DFT results

hexagonal Hf4Ta2AlC5 (P-62m, no. 189) was studied in r2SCAN meta-GGA, where its calculated density equals 12.23 g/cc, its energy relative to competing phases equals 4 meV per atom, its cohesive energy (E_coh) equals 7.84 eV per atom and its electronic density of states at the Fermi level N(EF) equals 0.19 per eV per atom. In the lab, Ni3Ge (Pm-3m) shows a formation enthalpy of -117 kJ/mol. L12 Ni3Ge (Pm-3m, no. 221) was studied in r2SCAN meta-GGA, where its E_f equals -0.24 eV per atom.